DFT results

Q: What does optB88-vdW//rev-vdW-DF2 give for the reaction C2H5* + O* → CH3CH* + OH* on Ir(111) (remark: the same calculation in rev-vdW-DF2 missed its lab check)?
A: The barrier height from the separately adsorbed reactants is 1.24 eV.